Simulation summary

1. c-BAs, Cr interstitial defect, chemical potentials referenced to the elemental phases: rev-vdW-DF2 with HSE06 band edges (remark: a lower state may be missing; not checked against measurements) energy of defect formation with the Fermi level at the gap centre 3.75 eV, ground-state defect charge for E_F − E_V = E_g/2 0.00 e
2. cassiterite (SnO2), N substituting for O, charge +3, spin 1, about C1 symmetry, nucleus: N with 1 O at 1.27 Å and 1 Sn at 2.22 Å, part of the defect and with the most spin: PBEsol on HSE06 geometries (remark: this charge is never the stable one) ¹⁴N isotropic hyperfine coupling constant 22.3 MHz, ¹⁴N anisotropic hyperfine constant b (A∥ = a + 2b) -15.8 MHz, e²Qq/h (¹⁴N) 2.07 MHz, N↑ − N↓ in the atom's Voronoi cell 1.118 electrons